Calculated properties

Compound  Space group  System  Method  Remark  Substitution energy [eV]
Sr2TaNb4O9  P4/mmm  N substituting for O (next to 2 Ta), 1 in 18  MACE-MPA-0 (machine-learned potential)  -  2.6
CaY2Al9  R-3m  Lu substituting for Y, 1 in 8  PET-OMat-S (machine-learned potential)  -  0.2
Ta4RhCo  P4/mcc  Al substituting for Co, 1 in 4  r²SCAN+rVV10  -  0.6
Mg3TiNi4  P4/mmm, #123  Cu incorporated on the Ni sublattice (9-fold site), 1 out of 16  HSE  doubtful: it includes the strain energy of another functional's geometry  0.6
ZnWO4  P2/c  Ge substituting for W, 1 in 4  r²SCAN  doubtful  6.6
IrRhNiAl3  P3m1, #156  Zn incorporated on the Al sublattice (next to 3 Ir, 2 Ni and 3 Rh), 1 out of 18  PET-OMat-S (machine-learned potential)  -  1.0
IrPt3  Pm-3m  Ni substituting for Ir, 1 in 8  r²SCAN+rVV10  -  -0.4
Ti4P3  I-43d, #220  As incorporated on the P sublattice, 1 out of 12  DFT-LDA  doubtful: it includes the strain energy of another functional's geometry  0.7
TiRhPtAu  I-4m2  Ga substituting for Au, 1 in 8  r²SCAN+SOC  -  -1.4
In2HfSe3  P21/m, #11  Zn incorporated on the In sublattice (6-fold site), 1 out of 8  SOGGA11  doubtful: it includes the strain energy of another functional's geometry  0.7
Ca2Ir4ZnSi3  P-4m2, #115  Al incorporated on the Si sublattice (4-fold site), 1 out of 9  GGA-PBEsol  -  0.1
Zr2FeAl3  R-3m, #166  Hf incorporated on the Zr sublattice, 1 out of 8  SevenNet-l3i5 (machine-learned potential)  -  0.1
Mg2YAu2  I4/mmm  Ga substituting for Au, 1 in 10  r²SCAN+SOC  doubtful: it includes the strain energy of another functional's geometry  0.6
Ba2GaBi5  I4mm, #107  In incorporated on the Ga sublattice, 1 out of 4  r²SCAN  -  -0.5
Mg2TiRh4In  P4/mmm  Si substituting for In, 1 in 4  r²SCAN  -  -0.8
BaIrNiZn  R3m, #160  Ga incorporated on the Zn sublattice, 1 out of 8  r²SCAN  -  -0.5
WN2  Fd-3m, #227  Mo incorporated on the W sublattice, 1 out of 8  r²SCAN+D3(BJ)-ATM  -  0.6
GaAs  P42/mnm, #136  Ge incorporated on the As sublattice, 1 out of 16  PBEsol+D3(BJ)  doubtful: it includes the strain energy of another functional's geometry  1.1
rhombohedral BaBiO3  R-3, #148  Au incorporated on the Bi sublattice (site 2 of 2), 1 out of 6  HSE  -  3.7
MoN  P63/mmc, #194  As incorporated on the Mo sublattice (site 1 of 2), 1 out of 16  vdW-DF-cx  doubtful: it includes the strain energy of another functional's geometry  3.9
Cu2InAlO4  Imm2, #44  Ge incorporated on the Al sublattice, 1 out of 4  r²SCAN  -  5.3
NpSi3  P4/mmm, #123  Hf incorporated on the Np sublattice, 1 out of 8  SevenNet-l3i5 (machine-learned potential)  -  0.3
Sr4SbP2  I-42d, #122  Ge incorporated on the Sb sublattice, 1 out of 4  optB88-vdW  doubtful: it includes the strain energy of another functional's geometry  1.4
Ba2Ag2SeTeF2  P4mm  Bi substituting for Se, 1 in 4  SevenNet-0 (machine-learned potential)  -  1.7